the reaction CH3NC(CH3)NC* → CH2NC(CH3)NC* + H* on Ru(0001) by optB88-vdW//rev-vdW-DF2 (remark: not checked against measurements) -> reaction energy at infinite separation of the adsorbed species -0.26 eV
amorphous HfO₂ surface with an OH density of 6.7 nm⁻², reaction O-H* + Hf(NMe2)4 → O-Hf(NMe2)3* + HNMe2 (Hf(NMe2)4 = tetrakis(dimethylamido)hafnium) at a full inhibitor layer of butylphosphonic acid (bound by BuPO3H2 + OH* → PC4H10O3* + H2O; 3.3 per nm²), A = 1.19 nm² per cell by optB88-vdW//r2SCAN+rVV10 (remark: not checked against measurements; one patch of a glass that a learned potential made) -> reaction energy with the products still adsorbed, referenced to the separated reactants 1.07 eV, reaction energy from the separated reactants to the separated products -0.05 eV
amorphous SiO₂ surface with an OH density of 4.1 nm⁻², reaction O-H* + Ru(dmbd)(CO)3 → O-Ru(CO)3(dmbd·H)* (Ru(dmbd)(CO)3 = tricarbonyl(2,3-dimethylbutadiene)ruthenium) at a full inhibitor layer of (dimethylamino)trimethylsilane (bound by SiMe3(NMe2) + H* → SiC3H9* + C2H7N; 2.8 per nm²), A = 1.45 nm² per cell by HSE06-D3(BJ)//r2SCAN+rVV10 (remark: not checked against measurements; one patch of a glass that a learned potential made; the slab has a lower form) -> reaction energy with the products still adsorbed, referenced to the separated reactants 1.57 eV
Si₀.₅Ge₀.₅(100)-(2×1) surface, each dimer atom capped by one Cl, etch step (*Si)SiCl3 + *Ge-Cl → *Si-*Ge + SiCl4(g), where the two that stay were already bonded before the step (SiCl4 leaving, with a neighbour's Cl; once the site has reacted with 2 HCl), surface area of 1.22 nm² per cell by HSE06-D3(BJ)//r2SCAN+rVV10 (remark: not checked against measurements; includes the strain of a crowded layer; one random arrangement of the alloy) -> energy change of the surface reaction up to the adsorbed products, without desorption 0.38 eV
the reaction Mo(cyclo[CCHCHCHCHCH])(C6H6)* → Mo(C6H6)* + cyclo[CCHCHCHCHCH]* on Mo(110) by r2SCAN+rVV10//rev-vdW-DF2 (remark: this method puts whole depositions too far uphill) -> reaction energy at infinite separation of the adsorbed species 0.29 eV
otherwise clean GaN(10-10), reaction In(CH3)2* → InCH3* + CH3* (decomposition of an adsorbed fragment; the group's CH3 moves to a surface Ga atom that is three or more bonds from its site, and its In atom bonds to a surface N atom that is two bonds from its site) at two bonded surface atoms (Ga-H and N-In(CH3)2), 1.32 nm² cell by rev-vdW-DF2//r2SCAN+rVV10 (remark: not checked against measurements; the surface rearranged as it relaxed) -> reaction energy ΔE -0.27 eV, reaction energy to the product, at the best site found -0.85 eV
ZnCl₂* → ZnCl* + Cl* on Cu(111) by RPBE//rev-vdW-DF2 (remark: this method puts whole depositions too far uphill) -> reaction energy at infinite separation of the adsorbed species -0.49 eV
Rh(C₂H₅)(PF₃)₂* → Rh(C₂H₄)(PF₃)₂* + H* on Rh(111) by r2SCAN+rVV10//rev-vdW-DF2 (remark: this method puts whole depositions too far uphill; the slab's lower magnetic state isn't used) -> reaction energy at infinite separation of the adsorbed species -0.45 eV
the reaction O2* → 2 O* on Ni-terminated δ-Ni2Si(100) (axes b < a < c) by RPBE//rev-vdW-DF2 (remark: not checked against measurements) -> reaction energy at infinite separation of the adsorbed species -3.47 eV
SiH₂F₂* → SiHF₂* + H* on Ir(211) by RPBE//rev-vdW-DF2 (remark: not checked against measurements) -> reaction energy at infinite separation of the adsorbed species -1.72 eV
amorphous Si3N4 with 4.3 NH2 and 4.3 NH per nm², reaction N-H* + BuCCH → N-(BuCCH·H)* (BuCCH = 1-hexyne), 1.16 nm² cell by rev-vdW-DF2//r2SCAN+rVV10 (remark: not checked against measurements; its edge-sharing tetrahedra may be unusually reactive; one patch of a glass that a learned potential made; the slab has a lower form) -> reaction energy with the products still adsorbed, referenced to the separated reactants -1.79 eV
bare TiN(100), reaction Ru(C6H6)(chd) → Ru(chd)* + C6H6* (and then C6H6 leaves to the gas; Ru(C6H6)(chd) = (benzene)(1,3-cyclohexadiene)ruthenium), 1.16 nm² cell by r2SCAN+rVV10 (remark: not checked against measurements) -> reaction energy with the products still adsorbed, referenced to the separated reactants -1.86 eV, reaction energy from the separated reactants to the separated products -0.97 eV, energy cost of desorbing the volatile by-product 0.90 eV
CH₂-bridged OSG (SiCOH) with CH₂ at 25% of the bridging sites (modeled as Si₃₂C₁₆O₄₈H₃₂), reaction Si-C + H2O → Si-OH + H-C of one molecule with one Si-C bond, search over bonds of this kind, lowest result by r2SCAN on r2SCAN+rVV10 geometries (remark: the same calculation in r2SCAN+rVV10 missed its lab check on reaction energies; the glass is a bond-switching model) -> energy change on reaction, starting from the free gas and the gas-free glass (negative when favoured) -1.07 eV
decomposition of adsorbed Al(CH₂CHCH₂)(C₂H₅)₂ to adsorbed Al(CH₂CHCH₂)(C₂H₅) and adsorbed C₂H₅ on Al/Co-terminated CoAl(110) by rev-vdW-DF2 (remark: this method puts whole depositions too far uphill; a bond is so stretched that an adsorbate may be little more than its pieces) -> reaction energy at infinite separation of the adsorbed species -0.36 eV
the reaction CH2NCH* → CHNCH* + H* on Al/Ir-terminated IrAl(110) by RPBE//rev-vdW-DF2 (remark: not checked against measurements) -> reaction energy at infinite separation of the adsorbed species -0.34 eV
SiHI₂* dissociation into SiI₂* and H* on the Si-terminated C49-TiSi₂(021) surface (a < c < b) by optB88-vdW//rev-vdW-DF2 (remark: not checked against measurements; the surface itself rearranges; an adsorbate has partly split) -> reaction energy at infinite separation of the adsorbed species -0.13 eV